Simulation summary

[r2SCAN on HSE06 geometries] monoclinic IGZO in P2/m, no. 10, missing gallium atom complexed with a substitutional tungsten impurity at the indium site (v_Ga–W_In), Ga and Zn ordered in rows, charge +2, spin 1, on the In site with 6 O at a mean 2.19 Å, about C1 symmetry, nucleus: In with 6 O at 2.11 to 2.29 Å, 4.99 Å from the atom with the most spin: ¹¹⁵In nuclear quadrupole coupling constant = 204 MHz, site spin magnetisation (Voronoi-cell integration) = -0.001 electrons
[DD-PBE0 on HSE06 geometries] c-indium oxide, substitutional nitrogen impurity at the oxygen site complexed with a substitutional germanium impurity at the indium site (N_O–Ge_In), charge +3, spin 1/2, on the In site with 6 O at a mean 2.19 Å, about C1 symmetry, nucleus: In with 5 O at 2.09 to 2.17 Å, 3.03 Å from the atom with the most spin: ¹¹⁵In nuclear quadrupole coupling constant = 326 MHz, site spin magnetisation (Voronoi-cell integration) = 0.004 electrons